DFT results

amorphous Al2O3 with 7.2 OH per nm², N atom (in C10H31N5Ta; bonded to H, 2 C and Ta; donating an H bond to O) of reacted Ta(NMe2)5 (turned into C10H31N5Ta (with H from the slab, on O)), coverage 0.45 per nm² by PBEsol ΔSCF on r2SCAN+rVV10 geometries (remark: not checked against measurements; one small patch, and a learned potential made the glass; the surface is metastable, as it has a lower form; other products may be lower) -> N 1s BE shift, ref. N bonded to 2 C and Ta in gaseous Ta(NMe2)5, averaged over 5 such atoms 1.49 eV
monoclinic hafnia, N$_\text{O}$-Ca$_\text{Hf}$ associate, charge +3, on the O site with 3 Hf at 2.04 to 2.14 Å, atom: N with 3 O at 1.40 to 1.46 Å and 3 Hf at 2.61 to 2.69 Å, part of the defect by HSE06 ΔSCF on r2SCAN geometries (remark: such values missed their lab check) -> ΔE$_B$(N 1s) relative to N_O (q = -1) 9.45 eV